Simulation summary

Q: What does PET-MAD corrected by r2SCAN, by classical dynamics give for Bi3CsF10 in Fm-3m (element: F, temperature: 800, vacancies: 0)?
A: The Arrhenius barrier E_act for F diffusion in the ideal crystal, by MD with a DFT-corrected force field is 0.59 eV.

Q: What does PET-MAD corrected by r2SCAN+rVV10, by classical dynamics give for SrPbSnF6 in Aem2 (remark: the mean slope of a curved Arrhenius plot)?
A: The Arrhenius barrier E_act for F diffusion in the ideal crystal, by MD with a DFT-corrected force field is 0.41 eV.

Q: What does PET-MAD corrected by r2SCAN, by classical dynamics give for Ra5Cl2F8 in I4/mmm?
A: The Arrhenius barrier E_act for F diffusion in the ideal crystal, by MD with a DFT-corrected force field is 1.72 eV.